Within HSE06 on r²SCAN geometries, Ga on Si's site at the perfect screw dislocation in cubic Si (Fd3̄m, #227) (Burgers vector 1/2⟨110⟩, line along ⟨110⟩, core structure: glide set, reconstructed with a double period, one defect per 15.4 Å of line) (remark: not checked against measurements) is found to have a most stable charge state (at the core, Fermi level at mid-gap) of -1 e and a most stable charge state (in the bulk, Fermi level at mid-gap) of -1 e.

a Si dangling bond (backed by two C and one N) with added OH near the interface of nitrided SiO2 on 4H-SiC(11-20) (0.7 Å on the 4H-SiC side of interface 1) was studied in HISS (remark: one site in one model; the site was built around H, so may be tight; a lower structure may be missing; its depth differs with its charge; not checked against measurements), where its binding energy (positive if bound) relative to a free OH radical (charge 0 before and after) equals 5.62 eV, its binding energy (positive if bound) relative to a free OH radical (Fermi level at the VBM of 4H-SiC) equals 3.98 eV, its binding energy (positive if bound) relative to a free OH radical (Fermi level at mid-gap of 4H-SiC) equals 5.62 eV and its binding energy (positive if bound) relative to a free OH radical (Fermi level at the CBM of 4H-SiC) equals 5.16 eV.

a single Ni_N substitutional defect in the first atomic layer of TiN(100) (nickel relaxes away from the ideal site) was studied in BEEF-vdW on rescaled rev-vdW-DF2 geometries (remark: the same calculation in rev-vdW-DF2 missed its lab check on pure metals), where its substitution energy (Ni taken from ferromagnetic solid Ni, N returned to gaseous NH3 minus 3/2 H2) equals 2.33 eV and its segregation energy (from the like site 4.3 Å deep, negative if this site is favored) equals -1.97 eV.

An In atom (bonded to 5 O; 3.43 Å from the defect) at interstitial H (charge -1; as H on metal; nearest metals In at 1.9 Å, In at 2.7 Å, In at 2.9 Å, In at 3.1 Å and In at 3.2 Å) in amorphous In2O3 was studied in DFT (r2SCAN) (remark: not checked against measurements; a learned potential made the glass; usually not the lowest form at this charge; without the cell's charged background, about 0.2 eV higher per unit of positive charge; with the core hole its sign may differ), where its initial-state In 1s binding-energy shift (relative to its element's mean in the defect-free film) equals 0.11 eV and its initial-state In 1s binding-energy shift (relative to the same atom without the defect) equals 0.03 eV.